DFT results

At the DFT-r2SCAN level, Sr3Pt8In in R3m shows a σ<sub>abs</sub>/V for a small spherical nanoparticle in water at λ = 400–700 nm of 16 μm²/μm³ and a σ<sub>abs</sub>/V for a small spherical nanoparticle in water at λ = 700–1350 nm of 4.7 μm²/μm³.
According to r2SCAN+rVV10, C<sub>15</sub>H<sub>14</sub>O<sub>5</sub> in P2<sub>1</sub> has a mean Bader atomic volume of carbon of 9.5 Å^3, a mean Bader atomic volume of hydrogen of 6.5 Å^3 and a mean Bader atomic volume of oxygen of 15.7 Å^3.